DFT results

An As dopant on a Se site (site 2 of 3) in triclinic Pb$_{7}$S$_{4}$Se$_{3}$ in P1, no. 1 (1 of 6 replaced) was studied in r2SCAN+rVV10 (remark: doubtful), where its energy of substitution equals 1.69 eV. Within DFT (PBEsol), a Sn dopant on a Ga site in tetragonal ordered LaIn$_{0.5}$Ga$_{0.5}$ in P4/mmm, no. 123 (1 of 8 replaced) is found to have an energy of substitution of -0.34 eV. An In dopant on a Mg site in orthorhombic ordered Mg$_{0.5}$Zn$_{1.5}$Ga in Immm, no. 71 (1 of 6 replaced) was studied in r2SCAN meta-GGA, where its energy of substitution equals 1.04 eV. Within DFT (PBEsol), I substituting for Se (site 1 of 2) in Pd5Se4 in P21/c (1 in 16) is found to have an energy of substitution of 0.45 eV. A P dopant on a Se site (next to 4 Zn) in trigonal HgSe$_{2}$Te$_{2}$Zn$_{3}$ in P3m1, no. 156 (1 of 8 replaced) was studied in MS-B86bl (remark: doubtful: it includes the strain energy of another functional's geometry), where its energy of substitution equals 1.16 eV. Within r2SCAN meta-GGA, a F dopant on an O site in a sheet of H$_{2}$O$_{6}$P$_{2}$Zr (1 of 18 replaced) is found to have an energy of substitution of 2.62 eV. A substitutional silicon impurity at the carbon site (SiC) in tetragonal RhU₂C₂ in I4/mmm (1 of 10 replaced) was studied in DFT (PBEsol), where its energy of substitution equals 1.96 eV. A S dopant on an As site (site 2 of 2) in monoclinic AsIn$_{4}$P$_{2}$Sb in Cm, no. 8 (1 of 4 replaced) was studied in SG4, where its energy of substitution equals -0.09 eV. Within r2SCAN meta-GGA, an Au dopant on an In site in delafossite AgInO$_{2}$ in R$\bar{3}$m, no. 166 (1 of 7 replaced) (remark: doubtful) is found to have an energy of substitution of 5.42 eV. Within r2SCAN meta-GGA, a Tl dopant on an Al site in tetragonal AlCa$_{2}$Ni$_{3}$Si$_{4}$ in P$\bar{4}$m2, no. 115 (1 of 4 replaced) is found to have an energy of substitution of 1.87 eV. A Ta dopant on a Hf site (site 2 of 2) in trigonal ordered Hf$_{0.8}$Zr$_{0.2}$S$_{2}$ in P$\bar{3}$m1, no. 164 (1 of 12 replaced) was studied in r2SCAN+rVV10, where its energy of substitution equals 2.40 eV. Within MS-B86bl, a vanadium dopant on a Ta site in orthorhombic Hf$_{2}$MoSi$_{2}$Ta in Pmc2$_{1}$, no. 26 (1 of 4 replaced) (remark: doubtful: it includes the strain energy of another functional's geometry) is found to have an energy of substitution of -0.01 eV.